MnP-type PtGe (Pnma) was studied in SevenNet-0 (machine-learned potential) (remark: without LO-TO splitting), where its highest-frequency Γ mode without LO–TO splitting equals 195 1/cm.